Calculated properties

| formula | space group | case | theory | remark | result |
|---|---|---|---|---|---|
| hydroxylated (0001) surface of wurtzite ZnO with 5.6 bridging OH groups per nm² | - | band of the rock of CH3 bonded to Si (the highest in wavenumber of 3 such; 3 modes per cell) at the reacting site after the step O-H* + SiMe3(NMe2) → O-SiMe3* + HNMe2, 1.1 nm² per periodic cell | PBEsol | such values missed their lab check in r2SCAN+rVV10; the slab has an unscreened polarization field; the product may have lower forms | harmonic wavenumber (intensity-weighted mean) 806 cm-1 |
| perovskite SrTiO3 | - | (111) film clamped to the lattice of CaRuO3, space group P-1, pseudocubic axes a ≤ b ≤ c | PBEsol | not checked against measurements | lattice constant a 3.844 Å; lattice constant b 3.858 Å; lattice constant c 3.862 Å; volume per formula unit 57.24 Å³; mean bond angle at the anions that join octahedra 169.4 degrees; largest deviation of a cell angle from 90° 1.5 degrees |
| formation of the ZnF⁺/Br⁻ ion pair in electron collisions with free ZnFBr molecules | - | - | r²SCAN-D4//ωB97X-D3(BJ) | not checked against measurements | thermochemical threshold energy at 0 K 10.18 eV |
| MoOI2(a) → MoOI(a) + I(a) on the Mo(321) facet | - | - | harmonic transition-state theory on RPBE//rev-vdW-DF2 | a bond is so stretched that an adsorbate may be little more than its pieces | log10 of the forward rate constant in s⁻¹ (200 °C) 11.9; log10 of the forward rate constant in s⁻¹ (300 °C) 11.9; log10 of the forward rate constant in s⁻¹ (400 °C) 12.0 |
| Si (silicon) | - | H_{i}-N_{Si} associate, charge state 0, C_3v symmetry | RPBE at r²SCAN's lattice | - | bond length H-Si (at the defect, 64-site cell, one k-point) 1.482 Å; mean distance from N to 3 Si neighbours (for the defect's N, 64-site cell, one k-point) 1.854 Å |
| Si2N2O on Si(001) | - | Si dangling bond (backed by three Si, a centre of the Pb family) near the interface, 0.8 Å into the Si from interface 1, total charge -1, reaction: Si-H + H in a bond of the channel → bare Si + H2 | HISS | one path at one site in one model; the bonds that change differ from those named; the same calculation in HSE06 missed its lab check | forward barrier 1.25 eV; reverse barrier 0.43 eV; reaction energy (final less initial state) 0.82 eV |
| the gas-phase dissociative electron attachment e⁻ + CH2FCF3 → CF3⁻ + CH2F | - | parent molecule: 1,1,1,2-tetrafluoroethane | CCSD(T)//ωB97X-D3(BJ) | not checked against measurements | thermochemical threshold energy at 0 K 2.42 eV |
| reaction Al(CH3CH(CH2)CH3)2(dmap)* → Al(CH3CH(CH2)CH3)2* + dmap* on Al-terminated θ-CuAl2(001) | - | dmap: 1-dimethylamino-2-propoxide | rev-vdW-DF2 | this method missed its lab check; the barrier may be too low, as DFT didn't follow the whole path; DFT didn't follow the whole path | activation barrier from the adsorbed reactant 0.79 eV; energy of the transition state relative to the gas-phase reactant -0.96 eV |
| amorphous Al2O3 with 7.2 OH per nm² | - | C atom (bonded to 3 H and N; one of 4 alike) of intact adsorbed SiH2(NMe2)2, coverage 0.90 per nm² | r²SCAN+rVV10 | one small patch, and a learned potential made the glass; the surface is metastable, as it has a lower form | shortest bond length C-H 1.09 Å; longest bond length C-H 1.10 Å; bond length C-N 1.49 Å; height above the adsorbate-free surface's top heavy atom 0.6 Å |
| periodic bulk crystal of YF3 | Pnma | etch reaction YF3(s) + CH4(g) → YF2(CH3)(g) + HF(g) | HSE06-D3(BJ)//r²SCAN+rVV10 | only r2SCAN+rVV10 has a lab check's verdict | overall reaction energy per atom removed 7.12 eV |
| B-niobia | - | Mo_{Nb} | DD-RSH-CAM | - | distance from the Mo atom to its nearest neighbour, O (charge -2) 1.99 Å; displacement of the Mo atom from the lattice site (charge -2) 0.17 Å; distance from the Mo atom to its nearest neighbour, O (charge -3) 2.01 Å; displacement of the Mo atom from the lattice site (charge -3) 0.23 Å |
| gaseous AuF3 | - | name: gold trifluoride | binary-encounter-Bethe (BEB) theory on Hartree-Fock orbitals with an ωB97M-V threshold | not checked against measurements; Hartree-Fock's electronic state may differ from DFT's | peak total electron-impact ionization cross section 7.50 Å²; electron energy at the peak of the ionization cross section 114 eV |